DFT results

Calculations on a surface Ru atom (bonded to 6 Al and 4 Ru, and to Cl of the adsorbate; 0.1 Å above the adsorbate-free surface's top heavy atom) beside intact adsorbed SiMe3Cl on bare RuAl(110) surface (coverage 1.00 per nm²) with r²SCAN ΔSCF on r²SCAN+rVV10 geometries (remark: its lab check passed, but had no case like this; its calibration, in a metal, may not carry over; at best metastable, as a reacted form is lower) yield a Ru 3d5/2 core-electron binding energy (CEBE) from EF on a scale anchored to one measured line of 278.71 eV.
With RPBE on rescaled r²SCAN geometries, we obtain for a C interstitial (C_i) in CoSi (cobalt silicide) (P213) (most stable site, C taken from diamond) (remark: not checked against measurements) a solution energy without ZPE correction of 4.00 eV.
With r²SCAN+rVV10, we obtain for bis(ethylcyclopentadienyl)ruthenium adsorbed on a full inhibitor layer of pyridine (bound by pyridine → C5H4N* + ½ H2; 4.5 per nm²) on bare TiN(100) (1.78 nm² cell) a minimum interatomic distance between Ru of the adsorbed molecule and H of the inhibitor layer of 2.99 Å, a height of the precursor Ru atom above the topmost heavy atom of the undisturbed layer of 3.1 Å and a net charge of the adsorbed molecule by Bader charge analysis of 0.02 e.
With r²SCAN+rVV10, we obtain for the etch step (*O)2(*S)SiF + HF(g) → (*O)2SiF2 + *SH (HF breaking the Si-S back bond; S in place of one of the site's O neighbours) on (101) surface of α-cristobalite SiO2 with a single-silanol density of 4.9 nm⁻² (1.63 nm² cell) a change Δp in the outward component of the cell's electric dipole moment from the starting surface to the final state with products adsorbed of 0.10 e Å.
Calculations on rock-salt MgO with 1 Be for Mg in 16 formula units ((001) film clamped to the lattice of VN, space group Cm) with DFT-PBEsol (remark: not checked against measurements) yield a lowest Γ-point optical phonon frequency (32-atom cell, no LO-TO splitting) of 150 cm-1 and a highest Γ-point optical phonon frequency (32-atom cell, without LO-TO splitting) of 670 cm-1.
Calculations on polar orthorhombic (Pca21) HfO2 with Y on 6.25% of the cation sites and compensating vacancies on 1.56% of the O sites ((111) film at -3% biaxial strain, one quasi-random Hf30Y2O63 cell, single domain, axis 1 the long one and 3 along the polarization as counted from fluorite) with DFT (LDA) (remark: not checked against measurements) yield an elastic modulus C44 of 89 GPa, an elastic modulus C55 of 92 GPa and an elastic modulus C66 of 135 GPa.
Calculations on aqueous [Mn(NH2OH)(OH)(H2O)4]⁺ (octahedral, sextet, ligand bound by 1 amine N, protonated at O on N; ligand, in any protonation state: hydroxylamine) with ωB97M-V/SMD//B3LYP-D4 with no outer waters yield an ε_HOMO of -8.648 eV, a LUMO level (possibly a diffuse orbital) of 0.462 eV, a continuum solvation free energy ΔG_solv of -345.0 kJ mol⁻¹ and a μ (center-of-mass origin) of 10.57 D.
Calculations on the reaction Si-O + H2O → Si-OH + H-O of one molecule with one Si-O bond in BPSG dielectric containing three boron and two phosphorus atoms per 14 silicon atoms (represented by Si28B6P4O75) (at one 1.62 Å bond picked for a low transition state, with the attacked Si bonded to 4 O, and the leaving O to 2 Si at an angle of 133° to the bond) with rev-vdW-DF2 on r²SCAN+rVV10 geometries (remark: barely checked against measurements; the glass is a bond-switching model; probably about 0.2 eV too low, to judge by coupled cluster on molecules) yield an energy of the transition state with respect to the separated reactants (free molecule and glass) of 0.29 eV and an Ea (from the molecule's lowest state next to the bond) of 1.24 eV.
With DFT-r2SCAN, we obtain for H interstitial in amorphous In-Ga-Zn-O (In:Ga:Zn = 5:1:3) (168-atom sample no. 4, Fermi level at the conduction band minimum, against ½H2) (remark: a learned potential made the glass; not checked against measurements; the trap may ionise in a larger cell; includes a lasting rearrangement of the glass) a defect formation energy at the lowest-energy site (q = -1, OH beside two trapped electrons) of 0.57 eV.
Calculations on the reaction [C2H6N]* + HfCl4 → Cl* + [C2H6N]HfCl3* at a full inhibitor layer of (dimethylamino)trimethylsilane (bound by SiMe3(NMe2) → SiC3H9* + C2H6N*; 0.8 per nm²) on unpassivated a-HfO2 slab without adsorbates (1.19 nm² cell) with rev-vdW-DF2//r²SCAN+rVV10 (remark: not checked against measurements; in the adsorbed product the ligand only bridges to the surface; one patch of a glass that a learned potential made; other bonds change too) yield a ΔE, separated reactants → adsorbed products of -3.12 eV.
Calculations on a Zn atom (bonded to 4 O; 3.08 Å from the defect) at an O vacancy (charge 0; the missing O was bonded to 1 In and 3 Zn; nearest metals Zn at 1.6 Å, In at 1.6 Å, Zn at 2.3 Å, Zn at 3.0 Å and Zn at 3.1 Å) in low-density amorphous InGaZnO4 (4.75 g/cm³) with HSE06 on r²SCAN geometries (remark: such values missed their lab check; a learned potential made the glass; includes a lasting rearrangement of the glass) yield a zinc-67 quadrupolar coupling C_Q of 8.2 MHz.
With LAK on r²SCAN geometries, we obtain for a Zn atom (bonded to 4 O; 2.61 Å from the defect) at an O vacancy holding one H (charge +1; as H on metal; the missing O was bonded to 2 In and 2 Zn; nearest metals Zn at 2.2 Å, In at 2.2 Å, Zn at 2.6 Å, Zn at 2.6 Å and In at 2.7 Å) in amorphous In-Ga-Zn-O (In:Ga:Zn = 5:1:6) (remark: such values missed their lab check; a learned potential made the glass) a zinc-67 quadrupolar coupling C_Q of 16.9 MHz.
With LAK on r²SCAN geometries, we obtain for a Ga atom (neighbours O at 1.85, 1.90, 1.93, 1.94 and 2.02 Å; nearest metal In at 3.02 Å; 2.66 Å from the defect) at interstitial H (charge 0; as H on metal; nearest metals In at 2.1 Å, Ga at 2.7 Å, In at 2.8 Å, In at 3.2 Å and Ga at 3.2 Å) in In-Ga-O in the amorphous phase (In:Ga at. ratio 2:1) (remark: a learned potential made the glass; the structure isn't a minimum in HSE06; this form is never the stable one in HSE06) a s-orbital spin population in the atom's PAW sphere of -0.003 electrons, a p-electron spin moment of the atom within its PAW sphere of -0.003 electrons and a nd↑ − nd↓ in the atom's PAW sphere of 0.000 electrons.
Calculations on gaseous GeCl2(OH)2⁻ (doublet, anion of: dichlorodihydroxygermane) with ωB97X-D3(BJ) yield a highest Hirshfeld spin population among the chlorine atoms of 0.18 and a Hirshfeld spin population per hydroxo ligand of 0.07.
Calculations on an antiparallel bilayer of WS2 on MoS2 midway between AbA BaB and AbA CbC stacking (sites lettered from the bottom, anions in capitals, strained to a common lattice, in an applied vertical field D/ε0, positive upward, atoms held fixed) with r²SCAN+rVV10 (remark: not checked against measurements) yield an energy relative to AbA BaB stacking at -2 V/nm of 19.89 meV per unit cell, an energy relative to AbA BaB stacking at -1 V/nm of 19.91 meV per unit cell, an energy relative to AbA BaB stacking at -0.4 V/nm of 19.93 meV per unit cell, an energy relative to AbA BaB stacking at 0 V/nm of 19.93 meV per unit cell, an energy relative to AbA BaB stacking at 0.4 V/nm of 19.94 meV per unit cell and an energy relative to AbA BaB stacking at 1 V/nm of 19.95 meV per unit cell.
Calculations on a surface Ir atom (bonded to 9 Ir, and to C of the adsorbate; 0.1 Å above the adsorbate-free surface's top heavy atom; one of 2 alike) beside intact adsorbed C2H2 on bare Ir(111) surface (coverage 0.98 per nm²) with RPBE ΔSCF on r²SCAN+rVV10 geometries yield an Ir 4f7/2 core-electron binding energy (CEBE) from EF on a scale anchored to one measured line of 60.60 eV and an Ir 4f7/2 BE shift from the substrate signal of -0.21 eV.